Simulation summary

crystal & method & W Hirshfeld charge (product) [e] & Si Hirshfeld charge (product) [e] \\
\hline
insertion channel of the gas-phase SiH2 + WO2Cl2 reaction leading to WO2(SiH2Cl)Cl & ωB97X-D3(BJ) & 0.67 & 0.25 \\